{"formula": "LiPtAgGa", "sg": "F-43m", "xc": "PET-OMAD-S (machine-learned potential)", "cell volume per atom [Å3/atom]": 15}
{"formula": "tetragonal Li3SbO4", "sg": "I4/mmm", "xc": "PBE", "calculated direct band gap [eV]": 2.397}
{"formula": "monoclinic GeC", "sg": "Cm", "xc": "PBEsol", "electronic density of states near the Fermi level (within about 0.2 eV) [states/eV per atom]": 0.154}
{"formula": "tetragonal CsRbPb2I6", "sg": "P4/mmm", "case": "1.5 GPa", "xc": "LAK", "calculated band gap [eV]": 1.5}